| Compound | Symmetry | System | Functional | Remark | Result | lab value |
|---|---|---|---|---|---|---|
| tetragonal Sr2Pd2Ag | P4/mbm | - | GGA-PBEsol | - | E_form -0.4 eV per atom | - |
| Ti5Ir4Al | P4/mmm | - | DFT-LDA | - | lowest ω_opt(Γ) (< 0 if imaginary) 56.14 cm⁻¹ | - |
| Ag5Pd3Al | Imm2 | +2.4% biaxial strain in the (010) plane | GGA-PBEsol | - | volume per atom 16 Å^3/atom | - |
| tetragonal VCuIn2 | P4/mmm | - | RPA@r2SCAN | doubtful: it includes the strain energy of another functional's geometry | E_form 0.1 eV per atom | - |
| Co2AuSn | P4/mmm | +1% biaxial strain in the (100) plane | PBEsol+SOC | - | average DOS within approximately ±0.2 eV of the Fermi level 0.838 states/eV per atom; largest local spin magnetic moment μ_spin 0.660 μB; highest atom-resolved orbital moment m_L in absolute value 0.029 μB | - |
| HfNbW2Si2 | Amm2 | - | GGA-PBEsol | - | volume per atom 16 Å^3/atom | - |
| tetragonal Pd8CuAuIn6 | I4/mmm | uniaxial [100] strain of -1.5% | PET-OMat-S (machine-learned potential) | - | volume per atom 17 Å^3/atom | - |
| orthorhombic Rb3NbSe2Te2 | Fmm2 | - | r2SCAN+rVV10+SOC | - | directionally averaged hole effective mass (harmonic mean) 1.019 mₑ | - |
| chi-WCo3 | - | (10-10) in-plane biaxial strain of +1.6%, no out-of-plane cell relaxation | r²SCAN | - | average DOS within approximately ±0.2 eV of the Fermi level 0.526 states/eV per atom; spin polarization near the Fermi level 12.84 %; largest local spin magnetic moment μ_spin 0.886 μB | - |
| tetragonal TaNbWMo | P4/nmm | - | PET-OMat-S (machine-learned potential) | - | energy relative to the ordered F-43m structure -0.978 meV atom⁻¹ | - |
| rhombohedral Co3C | R-3c | - | RPA@PBEsol | doubtful: it includes the strain energy of another functional's geometry | E_form 0.2 eV per atom | Co3C (Pnma): formation enthalpy = 3.95 kcal/mol (298 K) |
| hexagonal BaCaNH | P63mc | uniaxial [0001] strain of +2.4% | HSE | doubtful: two programs disagree under PBEsol | maximum first-shell Ba–neighbour separation r_max 2.731 Å | - |